{"compound": "H4NiO2Cl2", "space_group": "C2/m", "method": "GGA-PBEsol", "max. atomic spin moment ms [μ_B]": 1.520}